Relaxed structures from a DFT study of the aqueous cleavage of the Sc-N bond of Sc(OH)F(H2O)-NHSc(OH)2(H2O) (a cluster model of ScN) by OH⁻; 3 further explicit waters, hydrolysis

They can include metastable forms and fragments. Learned potentials proposed many of the starting structures.

The reactants' complex (1 F, 15 H, 1 N, 9 O and 2 Sc atoms, charge -1, singlet), relaxed in B3LYP-D4 in a continuum of water:
28
pbc="F F F"
O 2.215 -1.188 0.138
Sc 1.734 0.792 0.226
O 1.103 0.417 2.357
O 3.001 2.148 0.955
N -0.374 1.221 -0.042
Sc -1.668 -0.361 -1.047
O -2.978 1.036 -1.685
O -0.114 -0.059 -2.658
F -2.425 -1.717 -2.293
O -1.105 -0.958 2.816
O 2.055 1.056 -1.778
O -0.218 -2 -0.343
O -2.615 -0.893 0.698
H 2.794 -1.485 -0.578
H 1.785 0.095 2.966
H -0.926 -1.894 2.99
H 3.663 2.575 0.395
H -0.467 2.05 -0.638
H -2.959 1.92 -1.295
H 0.108 -0.819 -3.216
H 0.767 0.375 -2.388
H -1.709 -0.945 1.999
H -0.85 1.469 0.829
H 2.144 1.949 -2.14
H -0.533 -2.435 0.464
H 0.748 -1.755 -0.158
H 0.282 -0.132 2.537
H -3.46 -0.463 0.89

The products' complex (1 F, 15 H, 1 N, 9 O and 2 Sc atoms, charge -1, singlet), relaxed in B3LYP-D4 in a continuum of water:
28
pbc="F F F"
O 2.073 -1.302 2.339
Sc 0.741 -1.503 0.821
O 1.536 0.495 0.162
O -0.35 -1.429 -0.96
N 2.397 -2.497 -0.488
Sc -1.408 2.525 -0.809
O -2.951 3.182 -1.91
O -1.974 0.452 -1.4
F -0.851 4.341 -0.298
O 0.392 1.998 -1.619
O 0.009 -3.259 1.463
O -0.896 -0.397 1.802
O -1.739 1.904 1.109
H 2.758 -0.621 2.364
H 1.959 1.083 0.804
H 1.007 2.71 -1.842
H 0.041 -1.684 -1.807
H 2.022 -3.18 -1.152
H -3.483 2.549 -2.411
H -1.313 -0.335 -1.219
H -2.852 0.14 -1.138
H 3.096 -2.989 0.073
H 2.906 -1.805 -1.044
H 0.308 -3.636 2.301
H -1.237 0.538 1.528
H -1.676 -0.914 2.05
H 1.105 1.09 -0.544
H -1.62 2.544 1.825

The products' complex (1 F, 15 H, 1 N, 9 O and 2 Sc atoms, charge -1, singlet), relaxed in B3LYP-D4 in a continuum of water:
28
pbc="F F F"
O 1.703 -0.056 1.412
Sc 0.637 -1.748 1.035
O -0.318 2.756 -2.676
O -0.274 -1.885 -0.784
N 2.569 -2.551 -0.068
Sc -1.065 2.314 -0.846
O -3.018 2.687 -1.174
O -1.611 0.219 -1.388
F -0.65 4.013 0.063
O 1.019 1.529 -0.524
O 0.84 -3.376 2.179
O -1.036 -0.93 1.898
O -1.35 1.532 1.248
H 2.666 -0.077 1.502
H -0.933 3.111 -3.332
H 1.316 0.923 0.238
H 0.168 -2.271 -1.553
H 2.435 -3.483 -0.468
H -3.376 3.561 -0.965
H -2.544 -0.017 -1.284
H -1.072 -0.624 -1.161
H 3.372 -2.623 0.563
H 2.861 -1.944 -0.838
H 0.203 -3.541 2.889
H -1.239 0.547 1.511
H -1.884 -1.395 1.863
H 1.536 1.275 -1.302
H -0.956 2.053 1.962
